[PBEsol ΔSCF on r2SCAN geometries] rhombohedral LaAlO3, nitrogen–strontium defect pair (NO–SrLa), charge +2, atom: O with 1 N at 1.46 Å, 1 Al at 1.97 Å, 3 La at 2.60 to 3.10 Å and 1 Sr at 2.74 Å, 1.5 Å from the defect (remark: such values missed their lab check): binding-energy shift of the O 1s photoemission peak from its position in the defect-free material = 2.51 eV
[r2SCAN ΔSCF] amorphous oxide with a metal composition of In:Ga:Zn = 5:1:6, O atom (of a hydroxyl; neighbours Zn at 2.06 Å (which has 4 O), Zn at 2.31 Å (5 O), In at 2.42 Å (6 O); H at 0.971 Å; 0.97 Å from the defect) at an O vacancy holding two H (charge +2; as one H on metal and a hydroxyl; the missing O was bonded to 4 Zn; nearest metals Zn at 1.9 Å, Zn at 1.9 Å, Zn at 2.0 Å, Zn at 2.0 Å and Ga at 3.6 Å) (remark: a learned potential made the glass; without the cell's charged background, about 0.2 eV higher per unit of positive charge): E_B(O 1s) − ⟨E_B(O 1s, defect-free film)⟩ = 1.48 eV
[PBEsol ΔSCF on r2SCAN geometries] alpha-Al2O3 (R-3c), gallium–germanium defect pair (GaAl–GeAl), charge +1, atom: O with 2 Al at 1.87 to 1.89 Å, 1 Ge at 1.95 Å and 1 Ga at 2.10 Å, 2.0 Å from the defect (remark: such values missed their lab check): binding-energy shift of the O 1s photoemission peak from its position in the defect-free material = 0.56 eV
[HSE06 ΔSCF on r2SCAN+rVV10 geometries] OH-terminated m-ZrO2(-111) (4.5 bridging OH nm⁻²), O atom (in C3H9NOZr; bonded to H and Zr, and to Zr of the surface) of the adsorbed product of the step (O)2Zr(NEtMe)2* + H2O → (O)2Zr(NEtMe)(OH)* + HNEtMe (earlier: Zr(NEtMe)4 binds at O-H and loses NEtMe as HNEtMe, then the grafted group loses NEtMe as HNEtMe to another O-H), coverage 0.75 × 10¹⁴ cm⁻² (remark: not checked against measurements; the product may have lower forms): O 1s binding energy shift relative to O bonded to 2 H in gas-phase H2O = -3.96 eV
[HSE06 ΔSCF on r2SCAN+rVV10 geometries] α-cristobalite SiO2 (101) with a trimethylsiloxy grafting density of 2.4 nm⁻² and a surface OH density of 2.4 nm⁻², O atom (in a molecule with no bond to the surface; bonded to S; one of 2 alike) of intact adsorbed MeSO3H, coverage 0.61 × 10¹⁴ cm⁻² (remark: not checked against measurements; one of several forms of this termination): O 1s binding energy shift relative to O bonded to S in gas-phase methanesulfonic acid = -1.21 eV
[r2SCAN ΔSCF] amorphous Ga-Zn-O with Ga:Zn = 1:1, O atom (neighbours Ga at 1.85 Å (which has 4 O), Ga at 1.94 Å (4 O), Ga at 2.00 Å (5 O), Zn at 2.13 Å (4 O); 3.28 Å from the defect) at an O vacancy (charge +2; the missing O was bonded to 2 Ga and 1 Zn; nearest metals Ga at 2.7 Å, Ga at 3.2 Å, Ga at 3.3 Å, Zn at 3.4 Å and Ga at 3.5 Å) (remark: not checked against measurements; a learned potential made the glass; includes a lasting rearrangement of the glass; without the cell's charged background, about 0.2 eV higher per unit of positive charge): E_B(O 1s) − ⟨E_B(O 1s, defect-free film)⟩ = 0.98 eV
[PBEsol ΔSCF on HSE06 geometries] HfO2 on Si(110) with an interfacial SiO2 layer, O atom (bonded to 2 Si at 1.63 to 1.64 Å with an angle of 136°; 5.8 Å from the defect's centre; 1.5 Å into the amorphous SiO2 from the SiO2/HfO2 interface nearest the channel's lower face) at interstitial H (charge +1; 0.2 Å into the amorphous SiO2 from the SiO2/HfO2 interface nearest the channel's lower face) in a stack (remark: atoms' shifts narrowly missed their lab check; one small model of the interface): O 1s core-level shift relative to the mean binding energy inside the defect-free amorphous SiO2 on the channel's upper face = 0.26 eV, initial-state part of the O 1s shift relative to the mean line inside the amorphous SiO2 on the channel's upper face without the defect = 0.19 eV, final-state ΔE_B of O 1s relative to the mean line in amorphous SiO2 on the channel's upper surface without the defect = 0.07 eV
[HSE06 ΔSCF on r2SCAN geometries] amorphous Ga-Zn oxide (Ga:Zn = 2:1), O atom (neighbours Ga at 1.83 Å (which has 4 O), Ga at 1.94 Å (5 O), Ga at 1.95 Å (4 O); 2.88 Å from the defect) at interstitial H (charge -1; as H on metal; nearest metals Ga at 1.6 Å, Zn at 2.5 Å, Zn at 3.0 Å, Zn at 3.1 Å and Zn at 3.2 Å) (remark: not checked against measurements; a learned potential made the glass; usually not the lowest form at this charge; without the cell's charged background, about 0.2 eV higher per unit of positive charge): E_B(O 1s) − ⟨E_B(O 1s, defect-free film)⟩ = -0.50 eV
[HSE06 ΔSCF on r2SCAN geometries] amorphous In-Ga-O with In:Ga = 1:1, O atom (neighbours Ga at 1.88 Å (which has 4 O), In at 2.08 Å (4 O), In at 2.13 Å (4 O); 2.35 Å from the defect) at an O vacancy (charge 0; the missing O was bonded to 3 In and 1 Ga; nearest metals In at 1.6 Å, In at 2.0 Å, Ga at 2.4 Å, In at 2.4 Å and In at 3.7 Å) (remark: not checked against measurements; a learned potential made the glass): E_B(O 1s) − ⟨E_B(O 1s, defect-free film)⟩ = -0.11 eV
[r2SCAN ΔSCF] amorphous In-Zn oxide (In:Zn = 5:1), O atom (neighbours In at 2.09 Å (which has 5 O), In at 2.21 Å (5 O), In at 2.25 Å (5 O), In at 2.29 Å (6 O); 2.47 Å from the defect) at an O vacancy with one H 3.4 Å away (charge -1; as H on metal; the missing O was bonded to 3 In and 1 Zn; the metals nearest to the vacant site are In at 1.7 Å, In at 2.0 Å, In at 2.4 Å, In at 2.5 Å and Zn at 3.7 Å) (remark: not checked against measurements; a learned potential made the glass; the structure isn't a minimum in HSE06; it may ionize in a larger cell; metals trap two of the electrons, and in HSE06 such forms are almost never as stable as charge +1; without the cell's charged background, about 0.2 eV higher per unit of positive charge): E_B(O 1s) − ⟨E_B(O 1s, defect-free film)⟩ = 0.11 eV
[LAK ΔSCF on r2SCAN geometries] amorphous In-Ga-O with In:Ga = 1:5, O atom (neighbours Ga at 1.85 Å (which has 5 O), Ga at 1.86 Å (3 O), Ga at 1.88 Å (5 O); 2.91 Å from the defect) at interstitial H (charge -1; as H on metal; nearest metals Ga at 1.5 Å, Ga at 2.2 Å, Ga at 2.6 Å, Ga at 3.2 Å and Ga at 3.3 Å) (remark: not checked against measurements; a learned potential made the glass; usually not the lowest form at this charge; without the cell's charged background, about 0.2 eV higher per unit of positive charge): E_B(O 1s) − ⟨E_B(O 1s, defect-free film)⟩ = 0.09 eV
[LAK ΔSCF on r2SCAN geometries] amorphous In-Zn-O with In:Zn = 1:5, O atom (neighbours Zn at 1.98 Å (which has 4 O), Zn at 2.01 Å (4 O), Zn at 2.02 Å (4 O), Zn at 2.14 Å (4 O), Zn at 2.24 Å (4 O); 2.37 Å from the defect) at an O vacancy (charge +2; the missing O was bonded to 4 Zn; nearest metals Zn at 1.7 Å, Zn at 2.4 Å, Zn at 2.7 Å, Zn at 2.9 Å and In at 3.1 Å) (remark: not checked against measurements; a learned potential made the glass; includes a lasting rearrangement of the glass; without the cell's charged background, about 0.2 eV higher per unit of positive charge): E_B(O 1s) − ⟨E_B(O 1s, defect-free film)⟩ = 0.51 eV
[PBEsol ΔSCF on HSE06 geometries] amorphous Al2O3 on amorphous InGa3Zn2O8, O atom (bonded to 1 H at 0.96 Å, 1 Ga at 1.85 Å and 1 Zn at 2.10 Å; bonded to the added H; 1.9 Å into the amorphous InGa3Zn2O8 from the interface) at a Ga vacancy with added H (charge -2; 1.6 Å into the amorphous InGa3Zn2O8 from the interface) in a stack (remark: atoms' shifts narrowly missed their lab check; one small model of the interface; includes a wider rearrangement of the stack; atoms move off their sites): O 1s binding energy shift relative to the average inside the defect-free amorphous InGa3Zn2O8 = 1.34 eV, initial-state contribution to the O 1s core-level shift relative to the mean line position inside defect-free amorphous InGa3Zn2O8 = 0.48 eV, final-state shift ΔE_FS(O 1s) vs. the mean line inside a-InGa3Zn2O8 without the defect = 0.86 eV
[LAK ΔSCF on r2SCAN geometries] amorphous In-Ga-Zn oxide (In:Ga:Zn = 1:1:4), O atom (of a hydroxyl; neighbours Zn at 1.97 Å (which has 5 O), Zn at 2.07 Å (5 O), Zn at 2.09 Å (5 O); H at 0.970 Å; 0.97 Å from the defect) at interstitial H (charge +1; as a hydroxyl; nearest metals Zn at 2.4 Å, Zn at 2.4 Å, Zn at 2.5 Å, Zn at 2.7 Å and In at 2.7 Å) (remark: a learned potential made the glass; without the cell's charged background, about 0.2 eV higher per unit of positive charge): E_B(O 1s) − ⟨E_B(O 1s, defect-free film)⟩ = 1.17 eV
[r2SCAN ΔSCF on r2SCAN+rVV10 geometries] amorphous Si3N4 with NH2 and NH surface densities of 4.3 and 4.3 nm⁻², respectively, O atom (in C11H20O2; bonded to H and C; donating an H bond to O) of reacted 2,2,6,6-tetramethyl-3,5-heptanedione (enol) (inserted into a surface Si-N bond), coverage 0.43 × 10¹⁴ cm⁻² (remark: not checked against measurements; one small patch, and a learned potential made the glass; the surface is metastable, as it has a lower form; other products may be lower): core-level O 1s binding-energy shift (relative to O bonded to H and C in gaseous Hthd) = -1.52 eV, initial-state part of the O 1s shift (relative to O bonded to H and C in gaseous Hthd) = -0.81 eV, final-state (screening) part of the O 1s shift (relative to O bonded to H and C in gaseous Hthd) = -0.71 eV
[PBEsol ΔSCF on r2SCAN+rVV10 geometries] hydroxylated bixbyite In2O3(111), with 3.4 bridging OH per nm², O atom (in HO2; bonded to H and O, and to In of the surface) of the adsorbed product of the step OH* + H2O2 → OOH* + H2O, coverage 0.56 per nm² (remark: not checked against measurements; the product may have lower forms; less sure, as electrons probably drifted into a level that the hole pulls down): O 1s core-level shift (CLS) referenced to the O with H and O as bonded neighbors in isolated gas-phase H2O2 = -2.77 eV
[HSE06 ΔSCF] m-HfO2(001)/a-SiO2 heterostructure, O atom (bonded to 1 Si at 1.58 Å and 1 Hf at 2.01 Å with an angle of 117°; 3.4 Å from the defect's centre; 0.3 Å into the amorphous SiO2 from the interface) at an O vacancy with 2 Al in place of 2 Hf beside it (charge +2; 1.2 Å into the monoclinic HfO2 from the interface) in a stack (remark: atoms' shifts narrowly missed their lab check; one small model of the interface; atoms move off their sites; includes this model's interface dipole): O 1s XPS peak shift on the binding-energy scale, measured from the mean position inside the defect-free monoclinic-phase HfO2 = 0.57 eV
[r2SCAN ΔSCF on HSE06+D3(BJ) geometries] amorphous HfO2 on monolayer WSe2, O atom (bonded to 1 H at 0.96 Å and 2 Hf at 2.07 to 2.19 Å; 2.6 Å from the defect's centre; 1.6 Å into the amorphous HfO2 from the interface) at interstitial H (charge -1; 1.2 Å into the amorphous HfO2 from the interface) in a stack (remark: atoms' shifts narrowly missed their lab check; one small model of the interface): O 1s binding energy shift relative to the average inside the defect-free amorphous HfO2 = 0.97 eV
[HSE06 ΔSCF] amorphous Al2O3 on bixbyite In2O3(001), O atom (bonded to 2 Al at 1.83 to 1.85 Å and 2 In at 2.26 to 2.34 Å; 4.0 Å from the defect's centre; at the interface) at an O vacancy with 2 N in place of 2 O beside it (charge +4; 0.9 Å into the amorphous Al2O3 from the interface) in a stack (remark: atoms' shifts narrowly missed their lab check; one small model of the interface; includes a wider rearrangement of the stack; atoms move off their sites): O 1s chemical shift relative to the same atom in the absence of the defect = 1.73 eV
[r2SCAN ΔSCF] amorphous In-Ga-O with In:Ga = 1:2, O atom (neighbours Ga at 1.89 Å (which has 5 O), In at 2.11 Å (5 O), In at 2.14 Å (5 O), In at 2.36 Å (6 O)), sample 4, generated by quenching, no defect introduced (remark: not checked against measurements; a learned potential made the glass): E_B(O 1s) − ⟨E_B(O 1s, defect-free film)⟩ = -0.11 eV
[HSE06 ΔSCF on r2SCAN geometries] amorphous In-Ga-Zn oxide (In:Ga:Zn = 3:2:1), O atom (neighbours In at 2.13 Å (which has 5 O), In at 2.16 Å (6 O), In at 2.21 Å (6 O), In at 2.35 Å (5 O)), defect-free, quenched sample 4 (remark: not checked against measurements; a learned potential made the glass): E_B(O 1s) − ⟨E_B(O 1s, defect-free film)⟩ = -0.29 eV
[HSE06 ΔSCF] HfO2 on In3GaZn2O8 (both amorphous), O atom (bonded to 3 Hf at 2.03 to 2.12 Å; 2.4 Å from the defect's centre; 3.2 Å into the amorphous HfO2 from the interface) at an O vacancy (charge 0; 5.5 Å into the amorphous HfO2 from the interface) in a stack (remark: atoms' shifts narrowly missed their lab check; one small model of the interface): O 1s binding energy shift relative to the average inside the defect-free amorphous HfO2 = -0.13 eV
[r2SCAN ΔSCF on HSE06 geometries] nitrided SiO2 on the polar faces of 4H-SiC, O atom (bonded to 1 C at 1.43 Å and 1 Si at 1.62 Å with an angle of 135°; 2.6 Å from the defect's centre; 0.6 Å into the amorphous SiO2 from the interface at the C face (000-1) of 4H-SiC) at interstitial H (charge +1; at the interface at the C face (000-1) of 4H-SiC) in a stack (remark: atoms' shifts narrowly missed their lab check; one small model of the interface): O 1s binding energy shift relative to the average inside the defect-free amorphous SiO2 = 0.22 eV
[HSE06 ΔSCF on r2SCAN+rVV10 geometries] bare, unpassivated (001) surface of the monoclinic polymorph of HfO2, O atom (bonded to H and C, and to Hf of the surface; donating an H bond to O) of intact adsorbed hexafluoroacetylacetone (enol), coverage 0.95 × 10¹⁴ cm⁻² (remark: not checked against measurements; the surface is metastable, as it has a lower form; at best metastable, as a reacted form is lower; a bond of the surface opens): O 1s XPS chemical shift vs. O bonded to H and C in gaseous hexafluoroacetylacetone = -1.91 eV